DFT-r2SCAN gives an O atom (bonded to 1 In and 2 Ga; 2.70 Å from the defect) at interstitial H (charge -1; as H on metal; nearest metals Ga at 1.8 Å, In at 1.9 Å, Ga at 2.7 Å, Zn at 3.0 Å and In at 3.1 Å) in InGaZnO<sub>4</sub> in the amorphous phase (remark: such values missed their lab check; a learned potential made the glass; usually not the lowest form at this charge) a ¹⁷O quadrupolar coupling constant C_Q of 4.87 MHz and an EFG tensor asymmetry of 0.57.

r²SCAN+rVV10 gives a surface O atom (bonded to Ru, and to C of the adsorbate; 0.8 Å above the adsorbate-free surface's top heavy atom) beside reacted PhSH (split into C6H5S (on O and Ru) and H (on Ru)) on Ru(0001) with one hcp-bound O atom per four top-layer Ru atoms (2×2 periodicity) (adsorption density 0.99 nm⁻²) (remark: other products may be lower) a length of the O–Ru bond of 1.98 Å and a bond length between surface O and adsorbate C of 1.39 Å.

r²SCAN+rVV10 gives the clean m-HfO<sub>2</sub>(-111) surface with an adsorbed Ru_6 cluster (unreacted with the surface) (remark: this method missed its lab check; the program warned about an electronic state) an energy of the heaped or upright form less the flat-lying form of -1.67 eV.

r²SCAN+rVV10 predicts that a surface Si atom (bonded to 4 Ni and Si, and to C of the adsorbate; 0.2 Å above the adsorbate-free surface's top heavy atom; one of 2 alike) beside reacted GaEt3 (split into C2H5Ga (on Ni) and 2 × C2H5 (on Si)) on clean (010) face of orthorhombic NiSi (Pnma, shortest axis b) (adsorption density 0.89 nm⁻²) (remark: the thin slab distorts; the surface is metastable, as it has a lower form; other products may be lower) has a minimum Si–Ni bond length of 2.27 Å, a maximum Si–Ni bond length of 2.47 Å, a length of the Si–Si bond of 2.47 Å and a bond length between surface Si and adsorbate C of 1.91 Å.